First-principles data

crystal  case  theory  remark  migration energy of the Al interstitial or interstitialcy along [1̄01] [eV]  migration energy of the Al interstitial or interstitialcy along [12̄1] [eV]
interphase-boundary diffusion of Al along coincidence-matched Rh(111)/O-terminated α-quartz SiO₂(0001)  coincidence-site match of 13:4 surface cells, θ = 13.9°, SiO₂ strain -1.5%, -1.5%  RPBE  the same calculation in r2SCAN missed its lab check; an idealized interface; metastable, as the host can rebuild around the defect  1.58  1.58